Task: estimate the r2SCAN meta-GGA result for NiIrSr₂O₆ (space group I4/m, tetragonal).
Answer: volume 12.1 Å³/atom

Q: What does PET-OMAD-S (machine-learned potential) give for MgCaSrAsP (space group Cmc2₁, orthorhombic) (remark: without LO-TO splitting)?
A: The top optical phonon is 308 cm-1.

Task: estimate the GGA-PBEsol result for lanthanum disilicide (LaSi₂) (space group P6₃mc, hexagonal).
Answer: resistivity times mean free path, ρλ (along c) 21.21 10⁻¹⁶ Ω m²

Task: estimate the PET-OMAD-S (machine-learned potential) result for ScIn₂YN₄ (space group Pm, monoclinic) (remark: without LO-TO splitting).
Answer: top optical phonon 616 cm-1

Task: estimate the MACE-MPA-0 (machine-learned potential) result for ZnCd₃Te₄ (space group R3m, rhombohedral).
Answer: energy of formation -0.48 eV/atom

Task: estimate the DFT-LDA result for BiScO₂I₂ (space group P4mm, tetragonal) (fixed YBiO₂I₂ cell).
Answer: calculated band gap 1.60 eV

Q: What does WC give for GaBr₂I (space group P6₃/mmc, hexagonal)?
A: The volume is 39.3 Å³/atom.

Task: estimate the r2SCAN meta-GGA result for CoWZrSi₂ (space group I4̄m2, tetragonal) (under biaxial strain of -1.5% in the (110) plane).
Answer: lattice constant a 3.735 Å, lattice constant c 10.71 Å, density 8.675 g/cm³, mean distance to the nearest neighbour 2.450 Å, shortest distance from Zr to its first shell of neighbours 2.845 Å and longest distance from Zr to its first shell of neighbours 2.909 Å

Q: What does r2SCAN+D3(BJ)-ATM give for K₂RbCsI₄ (space group P2/m, monoclinic) (pressure: 4 GPa)?
A: The volume is 39.5 Å³/atom.

Q: What does r2SCAN meta-GGA give for Sc₃LuS₄F₄ (space group I4mm, tetragonal)?
A: The calculated band gap is 1.19 eV.

Q: What does GGA-PBEsol give for ScB₃N₄ (space group Pm, monoclinic)?
A: The lowest optical phonon at the zone centre (negative if imaginary) is -182.1 cm⁻¹.

Q: What does r2SCAN meta-GGA give for Al₅Ag₃ (space group P4mm, tetragonal)?
A: The phonon-limited resistivity at 300 K is 6.4 μΩ cm.